Computed values

When orthorhombic fluorine (Fmmm, No. 69) is calculated with r2SCAN+D3(BJ), the effective mass of electrons is 1.49 m₀.